We ran r²SCAN-L on Al6 Mn1 (Cmcm, No. 63) (+3.6% shear strain between [001] and [100]) and found that its density of states within about 0.4 eV of the Fermi energy is 0.342 states/eV per atom.
We ran LDA on Hg3Zn4Te7 (Cm) and found that its calculated smallest direct gap is 0.188 eV.